Calculated properties

Ti2FeCoSb2 (R3m), Sb_Co^{0}, supercell size: 24 atoms, reference: pure elements / PBEsol / formation energy 3.0 eV
Zr2TiVN4 (R3m), (11-20) facet, 7.7 Å thick film / PBEsol / electronic density of states near the Fermi level (within about 0.2 eV) 0.545 states/eV per atom
Nb4W3 (R-3m), (0001) facet, 13.0 Å thick film / TASK / electronic density of states near the Fermi level (within about 0.2 eV) 0.722 states/eV per atom
VPt3Se8 (P2/m), Se_Pt^{0} (site 2 of 3), supercell size: 24 atoms, reference: pure elements / PET-OMat-S (machine-learned potential) (remark: doubtful: it includes the strain energy of another functional's geometry) / formation energy 1.9 eV
Hf3TiS4Se4 (Cm) / HSE03 / calculated electronic band gap 0.8 eV
MnCu2In (Fm-3m) / HSE06 / calculated electronic band gap 0.0 eV
TaWSi4 (P4/mmm) / SOGGA / calculated electronic band gap 0.0 eV
Mn3Fe3Pt2Ni2 (P4mm) / AM05 / electronic density of states near the Fermi level (within about 0.4 eV) 1.011 states/eV per atom / near-E_F spin polarization -8.65 % / maximum local spin moment 3.480 μ_B
InAl3PAs3 (R3m), (11-20) facet, 8.1 Å thick film / LDA / electron affinity 4.2 eV
RbAgC2 (P4/mmm), (110) facet, 9.5 Å thick film / PBEsol / ionization potential (IP) 5.0 eV
Mn2Al5 (R-3m), neutral Al vacancy (11-fold site), 28-atom cell / r2SCAN / electronic density of states near the Fermi level (within about 0.4 eV) 0.639 states/eV per atom
TaNbCo (Fmmm) / PBEsol / mean atomic volume 15 A^3/atom